Calculated properties

According to r²SCAN+rVV10, polar o-phase (Pca21) HfO<sub>2</sub> containing uncompensated O vacancies at a site concentration of 1.56% ((111) film at +2% biaxial strain, Hf32O63 cell) has an average Bader charge per Hf atom of 2.69 e and an average Bader charge per O atom of -1.37 e. At the r²SCAN+rVV10 level, monoclinic (P21/c) Hf0.5Zr0.5O2 (clamped to the polar phase's (101) plane at +2% biaxial strain, in its own lowest orientation, one quasi-random Hf16Zr16O64 cell) shows an average Bader charge per Hf atom of 2.72 e, an average Bader charge per Zr atom of 2.68 e and an average Bader charge per O atom of -1.35 e.